{"compound": "Y3HfP4", "space_group": "Cmmm, orthorhombic", "method": "r2SCAN", "formation energy [eV per atom]": -1.75}